First-principles data

Formula  Case  Theory  Remark  Result
HfO₂:Y (Pca2₁, 6.25% cation-site substitution, 1.56% of O sites vacant for charge balance)  (001) film, +2% biaxial strain, Hf₃₀Y₂O₆₃ SQS cell, homogeneous polarization switching via the tetragonal phase  DFT (LDA)  not checked against measurements; the tetragonal structure is no minimum here, so the path may pass by others  switching barrier 60.9 meV per formula unit; energy of the reversed state relative to the start, with the dopants left in place 14.5 meV per formula unit; spontaneous polarization (half the charge switched along c) 46.4 μC/cm²
ZrO₂ (Pca2₁)  (101) film biaxially strained by +2%, P reversal in 32 f.u., lowest path found, path unconstrained  r2SCAN+rVV10  not checked against measurements; its saddle is one of uniform reversal  switching barrier 25.9 meV per formula unit
Pca2₁ ZrO₂ with 3.12% Al on cation sites and 1.56% Cl on anion sites  all stresses relaxed to zero, one SQS model Zr₃₁AlO₆₃Cl, homogeneous (not domain-wall) switching with polar and spacer layers swapped  HSE06 on r2SCAN+rVV10 geometries  not checked against measurements  switching barrier 35.8 meV per formula unit